Simulation summary

## MnIn (P4/mmm)
WC results
net magnetization: 1.7 Bohr magnetons per atom

## U2RhMg8 (P4/mmm)
DFT-LDA results
net magnetization: 0.6 Bohr magnetons per atom

## TaVSi₆C₈ (Pm), [100] axis strained uniaxially by +1.5%
DFT (PBEsol) results
net magnetization: 0.0 Bohr magnetons per atom

## Fe₃Cu₂ (R3̄m)
DFT (PBEsol) results
remark: not the ground state
net magnetization: 0.7 Bohr magnetons per atom

## FeCo₂Rh (Pmm2)
DFT-LDA results
remark: not the ground state
net magnetization: 1.3 Bohr magnetons per atom

## CrIr₂Rh (P4/mmm)
r2SCAN meta-GGA results
net magnetization: 0.4 Bohr magnetons per atom

## CrAu3 (Pm-3m), spins up-up-down
HSE06 hybrid DFT results
net magnetization: 0.4 Bohr magnetons per atom

## Nb₃VO₈ (Pmmm), [100] axis strained by -2.4%, remaining dimensions unchanged
DFT (PBEsol) results
net magnetization: 0.2 Bohr magnetons per atom

## Rh₃Co₄Ni (Pm), +6.75% shear, axes [100] and [010]
r2SCAN meta-GGA results
net magnetization: 1.4 Bohr magnetons per atom

## W₂VS₅Te (P3m1)
HSE06+D3(BJ) results
net magnetization: 0.1 Bohr magnetons per atom

## Ni9ZnSn2 (P4/mmm), on the lattice of Ni9ZnGa2
DFT (PBEsol) results
net magnetization: 0.1 Bohr magnetons per atom

## Ta₄VFe (C2/m)
r2SCAN meta-GGA results
remark: doubtful
net magnetization: 0.0 Bohr magnetons per atom